According to optB88-vdW//rev-vdW-DF2, the reaction Ni(dmap)2* → Ni(CH3N(CH3)CHCH(CH3)O)(dmap)* + H* on Ni/Si-terminated NiSi(111) precovered with 2.6 N(CH3)2 per nm² (1.54 nm² cell, dmap: 1-dimethylamino-2-propoxide) (remark: the same calculation in rev-vdW-DF2 missed its lab check on clean surfaces' barriers; the layer rearranges into a higher form than its reference, and a lower one may exist; any barrier to entering the layer is left out) has a transition-state energy referenced to the vapour-phase reactant of -0.81 eV.
At the ωB97X-D3(BJ) level, the gas-phase formation of ScH2Br and BH2Br from ScHBr2 and BH3 via ligand exchange shows a reaction entropy ΔSr (298 K, 1 bar) of 13.3 J/(mol K) and a zero-point energy correction to the reaction enthalpy of -4.7 kJ/mol.
According to PBEsol on HSE06 geometries, the Mg_Zr–H_i center in m-zirconium dioxide (charge 0, spin 1/2, about C1 symmetry, nucleus: Mg with 6 O at 2.05 to 2.35 Å and 1 H at 2.12 Å, part of the defect, 2.56 Å from the atom with the most spin) (remark: this charge is never the stable one; the isotropic part lacks core polarization) has an isotropic hyperfine constant a(²⁵Mg) of 1.27 MHz and a ²⁵Mg axial hyperfine parameter b (A∥ = a + 2b) of -0.19 MHz.
At the DFT (r2SCAN) level, Si–vacancy pair on the Ti sublattice in titanium monosilicide (space group Pnma) (remark: not checked against measurements; its lowest form is 2 × Ti vacancy plus Si interstitial; a lower path may exist; uses lower magnetic states in which it wasn't relaxed) shows a ΔVm along a of 5.6 Å^3 and a Vineyard prefactor for migration along a of 49 THz.
At the PBE0-D3(BJ)/SMD//B3LYP-D4 level, the aqueous cleavage of the Si-N bond of Si(OSi(OH)3)(OH)2-NHSiH3 (a cluster model of nitride with silica on it) by HO2⁻ (keeping its O-O bond) (3 further explicit waters, etchant at 1 mol/L, associative path) (remark: this method missed its lab check; the change with temperature is unreliable; ωB97M-V's Si-N barriers are far below those from measured etch rates) shows a log10 of the per-bond transition state theory rate in s⁻¹ at 80 °C in 1 M etchant of 6.2.
According to PBEsol on r2SCAN+rVV10 geometries, a shorted capacitor of wurtzite Al0.67Sc0.33N (0001) between Ti-ended TiN(111) electrodes (8 cation planes thick, ordered alloy with zigzag chains of the rarer cation, rock-salt TiN strained to fit the film, single domain, with 1/3 O added for each outermost cation at its top interface, polarized away from the top interface) (remark: the same calculation in HSE06 missed its lab check; the electrode is strained by up to 5.6%; an interface reacted; sensitive to spin; carriers spilled into the film in r2SCAN+rVV10, so barriers and fields reflect a pinned band edge, not the interface) has an electron barrier height for polarization directed away from the interface of -0.30 eV, an electron Schottky barrier height with polarization pointing toward the interface of 1.56 eV, a hole Schottky barrier height with polarization pointing away from the interface of 3.25 eV and a depth of the valence-band maximum below the electrode Fermi level (P toward the interface) of 1.40 eV.
According to hybrid DFT (HSE06), the Li_Al–Ti_Al center in aluminum nitride (charge +1, spin 1, about C1 symmetry, nucleus: Ti with 4 N at 1.84 to 1.94 Å, part of the defect, 5.0 Å from the atom with the most spin) (remark: transition-metal guests' couplings missed their lab check; the ground state is unsure) has a smallest-magnitude principal value of the ⁴⁷Ti hyperfine tensor of -0.15 MHz, a ⁴⁷Ti principal hyperfine coupling constant (intermediate in magnitude) of -0.31 MHz, a ⁴⁷Ti principal hyperfine coupling constant (largest in magnitude) of -0.32 MHz and a core contribution to A_iso(⁴⁷Ti) of 0.03 MHz.
According to r2SCAN on r2SCAN+rVV10 geometries, a C atom (bonded to 3 H and C; one of 4 alike) of intact adsorbed Si(OEt)4 on bare GaAs(110) (coverage 0.74 per nm²) has a ground-state Bader charge of C of 0.01 e, a Bader charge on C in the core-hole state, including the charge of the hole of -1.13 e, a Bader electron gain ΔN of the adsorbate in response to core ionization (overestimates the transferred charge) of 0.12 and a difference between the highest and lowest initial-state C 1s shifts of like atoms of 0.46 eV.
At the r2SCAN+rVV10 level, Ru(η5-C5H5)2 adsorbed on clean Rh(111) (coverage 1.01 per nm², intact) (remark: partly dissociated, with a bond stretched by over 18%; at best metastable, as a reacted form is lower in r2SCAN+rVV10) shows an E_def,surf of 0.51 eV, an adsorbate strain energy (distortion/interaction analysis) of 6.29 eV and an E_int between the deformed adsorbate and surface of -9.09 eV.
According to DFT-PBEsol, randomly placed interstitial F atoms in Ta (space group Im-3m) (3.0 per 100 lattice sites) has a typical F–F nearest-neighbor distance of 4.12 Å, a typical shortest F–Ta distance for each F atom of 2.06 Å and a typical Ta–Ta nearest-neighbor distance of 2.79 Å.
According to r2SCAN+rVV10, a bilayer of H-WSTe (S-W-Te from the bottom) in AbA BcB stacking (sites lettered from the bottom, anions in capitals) (remark: rough, as the gap is nearly or fully closed) has a distance from the top atomic plane of the lower layer to the bottom atomic plane of the upper layer of 3.304 Å, an interlayer shear frequency ωS in the rigid-layer model of 15.4 cm^-1 and a layer-breathing mode (LBM) frequency for rigid layers of 25.0 cm^-1.
According to ωB97M-V/C-PCM//B3LYP-D4, the aqueous oxidation of the Si-Si bond of SiF3-SiH2CH3 (a cluster model of carbon-doped silicon) by HO2⁻ (3 further explicit waters, etchant at 1 mol/L, an alternative to the lowest path found, multistep oxidation) (remark: this method missed its lab check; rough, as a constrained structure stands in for a saddle) has a Gibbs free energy of activation ΔG‡ at 25 °C for the greatest climb from the reactants or any previously reached minimum of 71.7 kJ/mol.
At the r2SCAN with semicore states level, an In atom (bonded to 5 O at 2.08 to 2.27 Å) in amorphous indium gallium oxide with an atomic In:Ga ratio of 1:5 (defect-free, quenched sample 6) (remark: such values missed their lab check, which had only other elements; a learned potential made the glass) shows a ¹¹⁵In quadrupolar coupling constant C_Q of -120 MHz.
At the RPBE//r2SCAN+rVV10 level, a neutral Be atom on Ga's site in clean GaSb(110) (1.58 nm² cell) (remark: r2SCAN+rVV10 missed its lab check) shows a segregation energy from the 6th layer to the outermost layer, negative when segregation is favoured of 0.45 eV, an energy change on moving the atom from the sixth layer to the second layer of 0.17 eV, a 6th-to-3rd-layer segregation energy, negative when segregation is favoured of 0.02 eV and an energy of the atom in the fourth layer relative to the sixth layer of 0.01 eV.
At the DFT (r2SCAN) level, H_O in a-InWO (In:W = 5:1) (charge 0, with H bonded to In at 1.80 Å, In at 2.07 Å, and 2.42 Å from the nearest O) (remark: a learned potential made the glass) shows a Bader charge of the hydrogen atom of -0.39 e.
At the vdW-DF2 level, SF6/Pd(111), clean surface (coverage 0.95 per nm², intact) (remark: the same calculation in r2SCAN+rVV10 missed its lab check) shows a binding energy to the surface (negative if bound) of -0.26 eV.
According to DFT (r2SCAN), a Ga atom (bonded to 4 O; 2.65 Å from the defect) at interstitial H (charge -1; as H on metal; nearest metals Ga at 1.5 Å, Ga at 2.7 Å, Ga at 2.8 Å, Ga at 3.2 Å and Zn at 3.3 Å) in a-InGaZnO4 at a low density of 5.53 g/cm³ (remark: not checked against measurements; a learned potential made the glass; usually not the lowest form at this charge; includes a lasting rearrangement of the glass; without the cell's charged background, about 0.2 eV higher per unit of positive charge; with the core hole its sign may differ) has an initial-state chemical shift of the Ga 1s binding energy from its mean in the defect-free film of -0.49 eV and an initial-state Ga 1s core-level binding energy shift relative to the same atom in the defect-free structure of -0.28 eV.
According to PW6B95-D3(BJ)//ωB97X-D3(BJ), the reactant complex of the gas-phase oxygen transfer Cu(acac) + N2O → CuO(acac) + N2 (singlet; acac: acetylacetonate) (remark: not checked against measurements) has an enthalpy minus the summed enthalpies of the isolated reactants, all at 298 K of -61.9 kJ/mol.
According to LDA on PBEsol geometries, a random distribution of Zr on the Mo sublattice of molybdenum (space group Im-3m) (6.0 per 100 lattice sites) has an electronic density of states at the Fermi energy, N(EF) of 0.54 states/(eV atom).
According to DFT-PBEsol, the band of the skeletal bend at C bonded to O and three W (mixed with the W-C stretch of C bonded to O and three W; skeletal bend at W bonded to C, O and 10 W; one mode per cell) at the reacting site after the step Ru(dmbd)(CO)3 → Ru(dmbd)(CO)2* + CO* (dmbd = 2,3-dimethylbutadiene) on bare W(110) surface (1.1 nm² cell) (remark: such values missed their lab check in r2SCAN+rVV10; the product may have lower forms) has a harmonic normal-mode frequency of 322 cm^-1.
At the rev-vdW-DF2 level, C2H6* on Ir(100) (remark: this method missed its lab check) shows a ΔE_ads (negative for stable adsorption) of -0.30 eV and a formation energy ΔEf with respect to gaseous CH4 and H2 of 0.41 eV.
At the transition-state theory with Eckart tunneling on PW6B95-D3(BJ)//ωB97X-D3(BJ) level, the gas-phase reaction IrF6 + CH3SH → Ir(CH3S)F5 + HF (remark: the same calculation in ωB97M-V missed its lab check on rates; one step's saddle wasn't found in DFT; needs a change of spin, so may be far slower; strong spin-orbit coupling is left out) shows a base-10 logarithm of the bimolecular rate constant in cm³/(molecule·s) at 100 °C for the quartet pathway in the high-pressure limit of -13.4, a base-10 logarithm of the bimolecular rate constant in cm³/(molecule·s) at 200 °C for the quartet pathway in the high-pressure limit of -13.2, a base-10 logarithm of the bimolecular rate constant in cm³/(molecule·s) at 300 °C for the quartet pathway in the high-pressure limit of -13.1 and a base-10 logarithm of the bimolecular rate constant in cm³/(molecule·s) at 400 °C for the quartet pathway in the high-pressure limit of -12.9.
At the rev-vdW-DF2//r2SCAN+rVV10 level, the reaction Y-O-H* + Ti(OMe)4 → Y-O-Ti(OMe)3* + MeOH (next cycle's ligand exchange; following O-H* + YCp3 → O-Y(C5H5)2* + CpH and then O-Y(C5H5)2* + H2O → O-Y(C5H5)(OH)* + CpH and then O-Y(C5H5)(OH)* + H2O → O-Y(OH)2* + CpH; the grafted Y is bonded to three O and one OH of the surface) on α-cristobalite SiO2(101) surface with 4.9 single silanol groups/nm² (1.63 nm² cell) (remark: r2SCAN+rVV10 missed its lab check on barriers; a surface group had already gained or lost an atom, unlike in the equation; the reference surface relaxed to a lower form; the starting fragment isn't quite the equation's) shows an E(TS) − E(adsorbed reactants) of 0.81 eV, a transition state energy ETS referenced to the non-interacting reactants of -1.30 eV, an Ea,rev (from adsorbed products) of 0.16 eV and an effective activation barrier E_eff (maximum height of any state above any preceding state, desorption included) of 1.15 eV.
According to HSE06-D3(BJ)//r2SCAN+rVV10, the reaction Cl* → Cl(g) (desorption of a radical) at a surface Ga atom on otherwise clean GaAs(001) c(4x4)α (a neighbouring As bears nothing, the dimer is the middle one of its block, 1.28 nm² cell) (remark: not checked against measurements; its electronic state is in doubt) has an energy change on desorption of 3.00 eV.
According to RPBE on r2SCAN geometries, yttrium impurity atoms dissolved in ditungsten carbide (space group P-31m) (rich limits set by the pure elements or spontaneous vacancies, ignoring other compounds) (remark: the same calculation in r2SCAN missed its lab check) has an equilibrium activation energy Q for diffusion via W vacancies in the W-rich limit, measured from its lowest-energy site of 4.21 eV and an equilibrium activation energy for diffusion by the W vacancy mechanism, relative to its most stable site (C-rich limit) of 4.16 eV.
At the r2SCAN + T-matrix and Boltzmann transport level, the point defect B_In in c-indium(III) oxide (C2-symmetric In site, charge +2, B relaxed off the site, no free-carrier scattering, 1e20 defects/cm³) (remark: this method missed its lab check on dopants that give free carriers) shows a mean phonon-defect scattering rate τ⁻¹ at 0.5 THz from the mass perturbation VM alone of 0.012 ns⁻¹, a mean phonon-defect scattering rate τ⁻¹ at 1 THz from the mass perturbation VM alone of 0.18 ns⁻¹, a mean phonon-defect scattering rate τ⁻¹ at 1.5 THz from the mass perturbation VM alone of 0.85 ns⁻¹, a mean phonon-defect scattering rate τ⁻¹ at 2 THz from the mass perturbation VM alone of 2.5 ns⁻¹, a mean phonon-defect scattering rate τ⁻¹ at 3 THz from the mass perturbation VM alone of 11 ns⁻¹ and a mean phonon-defect scattering rate τ⁻¹ at 4 THz from the mass perturbation VM alone of 35 ns⁻¹.
According to transition-state theory with Eckart tunneling on r2SCAN-D4//ωB97X-D3(BJ), the gas-phase reaction SiBrI3 + HI → SiI4 + HBr (remark: the same calculation in ωB97M-V missed its lab check on rates) has a log10 of the high-pressure-limit rate constant (cm³ molecule⁻¹ s⁻¹) at 100 °C of -35.7, a log10 of the high-pressure-limit rate constant (cm³ molecule⁻¹ s⁻¹) at 200 °C of -30.9, a log10 of the high-pressure-limit rate constant (cm³ molecule⁻¹ s⁻¹) at 300 °C of -27.8 and a log10 of the high-pressure-limit rate constant (cm³ molecule⁻¹ s⁻¹) at 400 °C of -25.6.
At the PBEsol on HSE06 geometries level, F on O's site next to W on Hf's site in HfZrO4 (space group Pc) (polar orthorhombic phase, Hf and Zr in alternate (001) planes, charge 0, spin 3/2, on the O site with 2 Hf and 1 Zr at a mean 2.11 Å, about C1 symmetry, nucleus: Zr with 7 O at 2.04 to 2.25 Å, 3.35 Å from the atom with the most spin) (remark: not checked against measurements) shows a quadrupolar coupling constant of ⁹¹Zr of 16.0 MHz.
According to r2SCAN+rVV10 on rev-vdW-DF2 geometries, an ordered monolayer of the alkyne C20H38 (R-C≡CH → RCC* + ½ H2, R = octadecyl) on pristine Pt(111) (5 molecules per nm², 1 per cell) (remark: this kind of calculation missed its lab check; such changes were mostly too negative) has a ΔΦ of -2.04 eV.
At the r2SCAN+rVV10 with HSE06 band edges level, the point defect Er_Mo in 2H-molybdenum diselenide (with the pure elements as reservoirs) (remark: the guest's 4f shell is frozen; not checked against measurements) shows an E_form (EF at midgap) of -0.26 eV and a lowest-formation-energy charge state at midgap of -1 e.
At the DFT-PBEsol level, wurtzite-structure ZnO with 4.17% cation-site occupancy by silicon and 4.17% charge-compensating metal-site vacancies (stress-free, one quasi-random Zn44Si2O48 cell, uniform polarization reversal through the layered hexagonal structure) (remark: the same calculation in r2SCAN+rVV10 missed its lab check; real films switch at far lower fields) shows a theoretical intrinsic coercivity from the steepest slope of the polarization-reversal path, forward of 19.4 MV/cm and an intrinsic Ec from the steepest slope of the path (backward) of 19.4 MV/cm.
At the r2SCAN on HSE06 geometries level, the Hf_Si–Si_N center in beta-silicon nitride (charge -2, spin 1/2, on the N site with 3 Si at a mean 1.74 Å, about C1 symmetry, nucleus: N with 3 Si at 1.70 to 1.81 Å, 4.16 Å from the atom with the most spin) shows a CQ(¹⁴N) of -2.21 MHz and a net spin within the atom's Voronoi cell of 0.054 electrons.